First-principles data

GGA-PBE gives MgO₃Zn₂ (Cmc2₁, #36) ((001)-plane biaxial strain: -3%) a distance from Mg to its farthest first-shell neighbor of 1.981 Å and a strain perpendicular to the (001) plane of 2.727 %.

LDA predicts that ZrMoMn2Ru4 (R-3m) (-1.5% biaxial strain in the (0001) plane) has a magnetic moment of 1.0 μ_B/atom.